Calculated properties

We ran DFT-HSE06 on the Mn$_{Cr}$ defect in FrCrN$_2$ (space group Fd-3m) (substitution level 1/8) and found that its density of states within about 0.4 eV of the Fermi level is 0.261 states/eV per atom.

We ran optB88-vdW on the Pt$_{Ir}$ defect in Y$_2$IrPd$_3$Ga$_4$ (space group P-4m2) (substitution level 1/4) (remark: doubtful: it includes the strain energy of another functional's geometry) and found that its substitution energy is -0.5 eV.